DFT results

Ge-substituted beta-Ga2O3 (C2/m, Ga-site fraction 2.5%, dopant concentration 9.5×10²⁰ cm⁻³), uncharged dopants in a regular array, each next to 4 oxygen atoms, r2SCAN lattice as before doping, mirror-only site symmetry, SOC ignored | r2SCAN meta-GGA (remark: the same calculation in HSE06 missed its lab check; another form is close in energy, and other methods may prefer it) | conductivity effective mass along a for the undoped host with rigid bands filled to the same electron concentration 0.436 m_0 | optical effective mass along b of the undoped host in the rigid-band approximation at the same electron concentration 0.424 m_0 | conductivity effective mass normal to a and b for the undoped host with rigid bands filled to the same electron concentration 0.417 m_0